Computed values

Calculations on the H-Ga pair (H<sub>i</sub>–Ga<sub>Si</sub>) in 4H-SiC (Si(k) site, total magnetization 1 μ_B (q = -1) and 0 μ_B (q = -2)) with DD-r2SCAN (remark: one charge is never the lowest (negative U); the pair isn't bound at some charges; such values missed their lab check) yield a PL band width W(0 K) for electron capture by the -1 state of 0.57 eV and a PL FWHM (0 K, hole capture, initial charge -2) of 0.48 eV.
Calculations on Mg on Al's site next to a vacancy of Al in wurtzite AlN in P63mc (net spin 2 μB at charge 0 and 3 μB at charge -1) with DD-r2SCAN (remark: the spin is unsure; may be a broken-symmetry spin state; such values missed their lab check) yield a PL FWHM (0 K, hole capture, initial charge -1) of 0.55 eV.
With DD-r2SCAN, we obtain for an interstitial Ta atom (Ta<sub>i</sub>) in wurtzite GaN in P6<sub>3</sub>mc (overall spin moment 1 μB when the defect charge is +4, 0 μB when it is +3, metastable arrangement when it is +3) (remark: the same atoms are lower as another defect; an unsure charge correction; such values missed their lab check) a PL band width W(0 K) for electron capture by the +4 state of 0.32 eV.
Calculations on a Hg-for-Al substitution (Hg<sub>Al</sub>) in sapphire (Al<sub>2</sub>O<sub>3</sub>) (spin-polarized, total moment 1 μB at charge state -2 and 0 μB at charge state -3) with HISS (remark: such values missed their lab check) yield a PL FWHM (0 K, hole capture, initial charge -3) of 0.70 eV.